Simulation summary

At the LAK on r2SCAN geometries level, an In atom (bonded to 5 O; 2.06 Å from the defect) at an O vacancy (charge +2; the missing O was bonded to 1 In and 2 Ga; nearest metals Ga at 1.7 Å, Ga at 1.8 Å, In at 2.1 Å, Ga at 2.9 Å and Ga at 3.2 Å) in amorphous In-Ga oxide (In:Ga = 1:1) (remark: such values missed their lab check, which had only other elements; a learned potential made the glass; includes a lasting rearrangement of the glass) shows a C_Q (e²qQ/h) of ¹¹⁵In of -305 MHz.
According to HSE06 on r2SCAN geometries, an In atom (bonded to 6 O; 2.99 Å from the defect) at interstitial H (charge -1; as a hydroxyl; nearest metals Ga at 2.5 Å, In at 2.7 Å, In at 2.8 Å, In at 3.0 Å and In at 3.1 Å) in amorphous indium gallium oxide with an atomic In:Ga ratio of 2:1 (remark: such values missed their lab check, which had only other elements; a learned potential made the glass; it may ionize in a larger cell; metals trap two of the electrons, and in HSE06 such forms are almost never as stable as charge +1; includes a lasting rearrangement of the glass) has a C_Q (e²qQ/h) of ¹¹⁵In of 332 MHz.